[DFT-PBEsol] CoAgCu2 in No. 25: lattice parameter a = 2.562 Å, b = 4.238 Å, c = 4.633 Å, crystal density = 9.701 g/cm³, nearest-neighbor distance averaged over all atoms = 2.529 Å
[DFT-PBE] Pb3Bi2 in No. 164: lattice parameter a = 5.361 Å, c = 7.346 Å, crystal density = 9.442 g/cm³, nearest-neighbor distance averaged over all atoms = 3.301 Å